Computed values

Task: estimate the DFT (r2SCAN) result for tetragonal Hf2TiRu3 [P4/mmm].
Answer: electrons per atom (filled shells, Hf 5d) 2.9, band centre from the Fermi level (filled shells, Hf 5d) -3.13 eV, electrons per atom (filled shells, Ti 3d) 2.7, band centre from the Fermi level (filled shells, Ti 3d) -2.69 eV, electrons per atom (filled shells, Ru 4d) 7.4 and band centre from the Fermi level (filled shells, Ru 4d) -2.94 eV

Q: What does DFT (r2SCAN) give for tetragonal CePd2Ga2 [P4/nmm]?
A: The electrons per atom (filled shells, Ga 4s) is 1.2, the band centre from the Fermi level (filled shells, Ga 4s) is -6.57 eV, the electrons per atom (filled shells, Ga 4p) is 2.1 and the band centre from the Fermi level (filled shells, Ga 4p) is -2.69 eV.

Q: What does r2SCAN+U give for K2PbPuCl8 [P2/m]?
A: The electrons per atom (filled shells, K 3p) is 6.0, the band centre from the valence band top (filled shells, K 3p) is -11.88 eV, the electrons per atom (filled shells, Pb 6s) is 2.0, the band centre from the valence band top (filled shells, Pb 6s) is -6.13 eV, the electrons per atom (filled shells, Pb 6p) is 1.1 and the electrons per atom (filled shells, Pu 6d) is 2.2.

Task: estimate the r2SCAN+U+rVV10 result for monoclinic RbCdVBr6 [C2].
Answer: electrons per atom (filled shells, Rb 4p) 6.0, band centre from the valence band top (filled shells, Rb 4p) -9.40 eV, electrons per atom (filled shells, Cd 4d) 10, band centre from the valence band top (filled shells, Cd 4d) -7.18 eV, electrons per atom (filled shells, V 3d) 3.4 and band centre from the valence band top (filled shells, V 3d) -1.53 eV